DFT results

MACE-MPA-0 (machine-learned potential) predicts that Cu$_{2}$BaP$_{2}$ in P4/nmm (+3% biaxial strain in the (001) plane) has an energy relative to the unstrained cell of 12.26 meV/atom and a mean in-plane stress, positive in tension of 3.433 GPa.